{"formula": "triclinic C₁₆H₂₂Br₆F₂As₂Sn", "sg": "No. 2", "xc": "r2SCAN+D3(BJ)", "Hill-averaged shear modulus G_H [GPa]": 3.14, "polycrystalline Young's modulus (Hill) [GPa]": 8.42, "Poisson's ratio from the Hill-averaged bulk and shear moduli": 0.342}